Simulation summary

[MACE-MPA-0 (machine-learned potential)] In₃O₄Cl (space group P4/mmm, tetragonal) (remark: without LO-TO splitting): highest zone-center phonon frequency = 565 cm⁻¹
[PBE] Ca4SnPbO8 (space group P2/m), -3% biaxial strain in the (100) plane (remark: doubtful): hole mass (harmonic mean over directions) = 2.160 m_e
[HSE06@PBE] InSb₃Se₄Te₂, two-dimensional structure (remark: doubtful): ionization potential = 5.54 eV
[PET-MAD-S 1.6 (machine-learned potential)] SrGa₂Al₂ (space group Imm2, orthorhombic): bulk modulus = 53 GPa
[revTPSS] Tl₂CdSe₂O₆ (space group R3̄m, rhombohedral): formation energy = -0.88 eV per atom
[PET-OMAD-S+D3(BJ) (machine-learned potential)] LaYO₃ (space group P3m1, trigonal), +1.5% strain applied along the [0001] axis: volume = 14.6 Å³ per atom
[r2SCAN] AlBiO₂Te (space group I4mm, tetragonal) (remark: doubtful: it includes the strain energy of another functional's geometry): formation energy = -1.42 eV per atom
[PBE+U] Ba₂YV₃O₈ (space group Cmmm, orthorhombic): net magnetic moment = 0.43 μB per atom
[PBE] Ta₃MoVC₅ (space group R3m, rhombohedral), ε_biax = +0.5% in the (112̄0) plane: strain normal to the (11-20) plane = -0.310 %
[PW91] L12 Pt₃Zn, constrained to the Pt₃Ag lattice (remark: doubtful): mean Fermi velocity = 3.669 10⁵ m/s
[PBEsol] TeSe₅ (space group C2, monoclinic), ε_biax = +1% in the (010) plane: energy relative to the unstrained cell = 1.069 meV/atom, mean in-plane stress, positive in tension = 0.716 GPa
[LDA] Al₃As₂Sb (space group Imm2, orthorhombic), +2.4% strain applied along the [100] axis: lowest optical phonon at the zone centre (negative if imaginary) = 77.55 cm⁻¹
[HSE06@PBE] SnSi3O8 (space group C2): computed band gap = 5.43 eV
[PET-MAD-S 1.6 (machine-learned potential)] La₂PdCuSb₄ (space group P4̄m2, tetragonal), ε_biax = +3% in the (001) plane: volume = 26.0 Å³ per atom
[LDA] Cu3S2Se (space group P-6m2): formation energy = -0.27 eV per atom
[PBEsol] CePdGa₆ (space group P4/mmm, tetragonal), ε_biax = -2% in the (100) plane (remark: doubtful: the average over energy may be far from the value at the Fermi level itself, and can even change the other way): density of states within about 0.2 eV of the Fermi level = 0.806 states/eV per atom